First-principles data

- CsAuO [I4/mmm, No. 139], substitutional fluorine impurity at the oxygen site (FO), doped with 25% fluorine: r2SCAN meta-GGA calculated largest eigenvalue gap in the neighborhood of the Fermi level 0.794 eV, calculated occupied-unoccupied gap 0.623 eV
- GaAl4P5 [Cm], As substituting for P (site 3 of 5), 1 in 15: optB88-vdW calculated largest eigenvalue gap in the neighborhood of the Fermi level 1.547 eV, calculated occupied-unoccupied gap 1.547 eV
- Li5PCl2 [P2/m, No. 10], substitutional sodium impurity at the lithium site (NaLi) (site 4 of 5), 1 out of 20: HSE06@PBE calculated largest eigenvalue gap in the neighborhood of the Fermi level 2.379 eV, calculated occupied-unoccupied gap 2.379 eV
- 21R-SiC [R3m], N substituting for C (site 5 of 7), 4.76% N: DFT (PBE) calculated largest eigenvalue gap in the neighborhood of the Fermi level 1.568 eV, calculated occupied-unoccupied gap 0.000 eV; vs observed: undoped SiC (21R, R3m): band gap 2.86 eV (exciton energy gap, at 4.2 or 6 K)
- α-GeS, substitutional selenium impurity at the sulfur site (SeS), 1 out of 16: PBE0@PBE calculated largest eigenvalue gap in the neighborhood of the Fermi level 2.375 eV, calculated occupied-unoccupied gap 2.375 eV; vs observed: undoped GeS (Pnma): band gap 1.8 eV (300 K)
- H4CdZnO4 [P2/m, No. 10], neutral hydrogen vacancy (VH) (site 2 of 2), 30-atom supercell: HSE06+D3(BJ) calculated largest eigenvalue gap in the neighborhood of the Fermi level 2.374 eV, calculated occupied-unoccupied gap 1.199 eV, total magnetic moment per cell 1 Bohr magnetons, highest spin moment of any atom 0.593 Bohr magnetons
- WTe2, sheet, under +1% of biaxial strain in its plane: DFT (PBEsol) calculated largest eigenvalue gap in the neighborhood of the Fermi level 1.115 eV, calculated occupied-unoccupied gap 1.115 eV
- GaAlN2 [Cm, No. 8], substitutional cadmium impurity at the aluminum site (CdAl) (site 2 of 3), 1 out of 9: DFT (PBEsol) calculated largest eigenvalue gap in the neighborhood of the Fermi level 2.290 eV, calculated occupied-unoccupied gap 0.000 eV
- Sc3AlN4 [Pmmm, No. 47], neutral nitrogen vacancy (VN) (site 3 of 3), in-plane biaxial strain of +0.75%, (100) orientation (pseudocubic {110}), 32-atom simulation cell: DFT-LDA calculated largest eigenvalue gap in the neighborhood of the Fermi level 0.365 eV, calculated occupied-unoccupied gap 0.000 eV
- Ge2Si3 [Cm]: GFN1-xTB (tight binding) calculated largest eigenvalue gap in the neighborhood of the Fermi level 0.343 eV, calculated occupied-unoccupied gap 0.343 eV
- tetragonal ZrO2: DFT (PBEsol) calculated largest eigenvalue gap in the neighborhood of the Fermi level 4.001 eV, calculated occupied-unoccupied gap 4.001 eV; vs observed: band gap 5.8 eV (tetragonal)
- rock-salt PbS, substitutional selenium impurity at the sulfur site (SeS), 1 out of 16: rev-vdW-DF2 calculated largest eigenvalue gap in the neighborhood of the Fermi level 0.441 eV, calculated occupied-unoccupied gap 0.441 eV; vs observed: undoped PbS (galena, Fm-3m): band gap 0.4 eV
- SnPS3 [R-3]: DFT-LDA calculated largest eigenvalue gap in the neighborhood of the Fermi level 1.405 eV, calculated occupied-unoccupied gap 1.405 eV
- InGaO3 II: HSE06@PBE calculated largest eigenvalue gap in the neighborhood of the Fermi level 3.170 eV, calculated occupied-unoccupied gap 3.170 eV; vs observed: InGaO3 (β-Ga2O3 type, C2/m): band gap 3.3 eV (approximate)
- antimonselite (Sb2Se3): PBE0 calculated largest eigenvalue gap in the neighborhood of the Fermi level 1.975 eV, calculated occupied-unoccupied gap 1.975 eV; vs observed: band gap 1.15 eV
- Na2Be2O3 [P2_1/c, No. 14], substitutional silver impurity at the sodium site (AgNa), 1 out of 8: r2SCAN meta-GGA calculated largest eigenvalue gap in the neighborhood of the Fermi level 3.774 eV, calculated occupied-unoccupied gap 3.774 eV
- AgP2 [P2_1/c, No. 14], neutral silver interstitial (Ag(i)), 24-atom supercell: DFT (PBE) (remark: doubtful) calculated largest eigenvalue gap in the neighborhood of the Fermi level 0.524 eV
- Hf3ZrS7Se [P1, No. 1]: DFT (PBEsol) calculated largest eigenvalue gap in the neighborhood of the Fermi level 0.579 eV, calculated occupied-unoccupied gap 0.579 eV
- Mg3S2Te [P3m1, No. 156], substitutional aluminum impurity at the magnesium site (AlMg) (next to 1 S and 3 Te), 1 out of 12: r2SCAN meta-GGA calculated largest eigenvalue gap in the neighborhood of the Fermi level 2.061 eV, calculated occupied-unoccupied gap 0.000 eV
- rutile SnO2 [P42/mnm], neutral O vacancy, 24-atom cell: r2SCAN meta-GGA calculated largest eigenvalue gap in the neighborhood of the Fermi level 1.521 eV, calculated occupied-unoccupied gap 1.521 eV; vs observed: undoped SnO2 (P42/mnm): band gap 3.47 eV (298 K)
- RhF3 [R-3c, No. 167], substitutional oxygen impurity at the fluorine site (OF), doped with 4.17% oxygen: HSE06@PBE calculated largest eigenvalue gap in the neighborhood of the Fermi level 1.909 eV, calculated occupied-unoccupied gap 1.909 eV, total magnetic moment per cell 1 Bohr magnetons, highest spin moment of any atom 0.266 Bohr magnetons
- InSc3N4 [Pmm2, No. 25], neutral nitrogen vacancy (VN) (site 3 of 4), 32-atom supercell: HSE06+D3(BJ)-ATM calculated largest eigenvalue gap in the neighborhood of the Fermi level 1.310 eV, calculated occupied-unoccupied gap 0.000 eV
- W2S3Se [Pmn2_1, No. 31], neutral sulfur vacancy (VS) (site 2 of 3), 24-atom supercell: HSE06@PBE calculated largest eigenvalue gap in the neighborhood of the Fermi level 0.802 eV, calculated occupied-unoccupied gap 0.802 eV
- HfZrSi2O8 [I-4m2, No. 119]: PBE0 calculated largest eigenvalue gap in the neighborhood of the Fermi level 7.253 eV, calculated occupied-unoccupied gap 7.253 eV
- Al4Sb3P [P-42m, No. 111], neutral antimony interstitial (Sb(i)), -1% biaxial strain in the (001) plane, 32-atom supercell: DFT (PBEsol) (remark: doubtful: the moment doesn't fit the electron count, so bands are partly filled on this k-mesh) calculated largest eigenvalue gap in the neighborhood of the Fermi level 0.318 eV, calculated occupied-unoccupied gap 0.000 eV
- Cd3Zn2S3Se2 [Cm, No. 8], substitutional antimony impurity at the sulfur site (SbS) (next to 1 Cd and 3 Zn), 1 out of 9: r2SCAN meta-GGA calculated largest eigenvalue gap in the neighborhood of the Fermi level 0.802 eV, calculated occupied-unoccupied gap 0.147 eV
- KO3Br [R3m, No. 160]: r2SCAN0 calculated largest eigenvalue gap in the neighborhood of the Fermi level 6.396 eV, calculated occupied-unoccupied gap 6.396 eV
- Hf3ZrO8 [Pmm2, No. 25], neutral oxygen interstitial (O(i)), 24-atom supercell: DFT (PBEsol) calculated largest eigenvalue gap in the neighborhood of the Fermi level 4.115 eV, calculated occupied-unoccupied gap 4.115 eV
- HgZn3S4 [Pm], Al substituting for Zn (site 1 of 3), under +2% of biaxial strain in the (010) plane ({11-20} on the underlying hexagonal axes), 8.33% Al: DFT (PBEsol) calculated largest eigenvalue gap in the neighborhood of the Fermi level 0.831 eV, calculated occupied-unoccupied gap 0.000 eV
- Zn2SnGeN4 [Pc], C substituting for N (site 3 of 4), 12.5% C: HSE06 hybrid DFT calculated largest eigenvalue gap in the neighborhood of the Fermi level 0.689 eV, calculated occupied-unoccupied gap 0.600 eV, total magnetic moment per cell 0.999 Bohr magnetons, highest spin moment of any atom 0.321 Bohr magnetons
- Zn5STe4 [R3m, No. 160]: BLYP+D3 calculated largest eigenvalue gap in the neighborhood of the Fermi level 0.634 eV, calculated occupied-unoccupied gap 0.634 eV
- In3Ga3Al2N8 [P3m1, No. 156], neutral indium-on-gallium antisite (InGa) (site 2 of 3), 48-atom supercell: HSE06@PBE calculated largest eigenvalue gap in the neighborhood of the Fermi level 1.493 eV, calculated occupied-unoccupied gap 1.493 eV